DFT results

A neutral Sb-on-Ti antisite (next to 4 Sb and 8 Ti) in Ti5In2Sb (space group I4/mmm) (32-atom cell, from the pure elements) was studied in DFT (PBEsol), where its formation energy equals 0.58 eV.
A neutral As interstitial in In2Ga3As4Sb (space group I-4m2) (30-atom cell, from the pure elements) was studied in HSE06 hybrid DFT (remark: doubtful: it includes the strain energy of another functional's geometry), where its formation energy equals 2.58 eV.